DFT results

Calculations on interstitial C in monoclinic HfO2 [P21/c] (net spin 1 μB at charge -3 and 0 μB at charge -4, in a metastable form at charge -4) with DFT-HSE06 (remark: one charge is never the lowest (negative U); the same atoms are lower as another defect; such barriers missed their lab check, and real ones can be far lower) yield an E_b,n (classical, CC diagram, q = -3 before capture) of 0.00 eV and a Marcus barrier height for electron trapping at the defect with charge -3 of 0.00 eV.